Computed values

| Crystal | Space group | Case | Functional | Remark | Result |
|---|---|---|---|---|---|
| AgScBa2O4 | P4/mmm, #123 | - | SCAN+rVV10 | - | formation energy -2.8 eV/atom |
| Sn2ScLiO6 | R3, #146 | - | LDA | without LO-TO splitting | highest zone-center phonon 666 cm-1 |
| MoAu2 | Fd-3m | - | PBEsol | - | lowest optical phonon at the zone centre (negative if imaginary) -59.97 cm⁻¹ |
| V6MoW3 | Amm2 | on the lattice of Nb6MoW3 | PET-MAD-S 1.6 (machine-learned potential) | without LO-TO splitting | highest zone-center phonon 221 cm-1 |
| PdS2F | C2221 | - | PBEsol+DMFT | - | largest lasting moment of a d shell in the paramagnet 0.080 μB; largest instantaneous moment of a d shell 0.982 μB; mass enhancement of the quasiparticles 1.119 |
| Rb4OBrI | I4mm, #107 | - | r2SCAN+D3(BJ)-ATM | - | electron effective mass 0.38 m_e |
| rhombohedral Ni3C | - | +1.2% biaxial strain in the (0001) plane | MACE-MPA-0 (machine-learned potential) | - | volume 10 Å³/atom |
| In2YKI6 | R3, #146 | - | PET-OMAD-S (machine-learned potential) | - | shear modulus (Hill average) 2.57 GPa; Young's modulus (Hill average) 7.20 GPa; elastic constant C11 17.26 GPa; elastic constant C12 14.09 GPa; elastic constant C13 9.68 GPa; elastic constant C33 11.47 GPa |
| TaPt | Pmma | +2% uniaxial strain along [001] | LDA | - | density of states within about 0.2 eV of the Fermi level 0.846 states/eV per atom; mean Fermi velocity 3.825 10⁵ m/s |
| B2AsN | P-4m2 | +0.5% biaxial strain in the (001) plane | MACE-MPA-0 (machine-learned potential) | doubtful: it relaxed to a cell whose proportions differ from the given one's by over 8% | volume 10 Å³/atom |
| RbCsH2Se2 | Pm, #6 | - | PBEsol | - | lowest optical phonon at the zone centre (negative if imaginary) 19.36 cm⁻¹; mean electronic relative permittivity 3.198; long-wavelength refractive index (mean over directions) 1.788 |
| AsPO4 | Cmcm | - | r2SCAN+rVV10 | - | formation energy -1.8 eV/atom |
| Sn2SSe3 | C2, #5 | - | LDA | doubtful: it relaxed to a cell whose proportions differ from the given one's by over 8% | lowest optical phonon at the zone centre (negative if imaginary) 26.86 cm⁻¹ |
| NiSbO2 | C2221, #20 | - | v2-sregTM | - | calculated band gap 0.0 eV |
| ZnGeO3 ilmenite | - | -2.4% biaxial strain in the (0001) plane | r2SCAN | - | volume 10 Å³/atom |
| BiIr2Hf2Sb | P-4m2, #115 | - | PET-OMAD-S (machine-learned potential) | - | formation energy -0.7 eV/atom |
| W5S6Se4 | Cm, #8 | - | r2SCAN+D3(BJ) | - | volume 19 Å³/atom |
| Mo2O3 | R-3c, #167 | +0.5% uniaxial strain along [11-20] | r2SCAN | - | density of states within about 0.2 eV of the Fermi level 0.141 states/eV per atom |
| Ag2ZnSiTe4 | I-42m, #121 | - | HSE06 | - | calculated smallest direct gap 0.931 eV |
| L12-ordered CoNi3 | - | +2.4% biaxial strain in the (001) plane | PET-OMat-S (machine-learned potential) | without LO-TO splitting | highest zone-center phonon 270 cm-1 |
| W2S3Te | P3m1, #156 | +1% uniaxial strain along [11-20] | r2SCAN+rVV10 | - | volume 20 Å³/atom |
| Cd2Zn3Al | R-3m | - | PET-MAD-S 1.6 (machine-learned potential) | - | lowest optical phonon at the zone centre (negative if imaginary) 45.64 cm⁻¹ |
| Co3IrGe4 | Pm | - | LDA | doubtful: it includes the strain energy of another functional's geometry | energy of mixing from CoGe and IrGe in the Pnma structure 2.078 meV/atom |
| Mo3RuCN | Imm2, #44 | - | r2SCAN | - | volume 12 Å³/atom |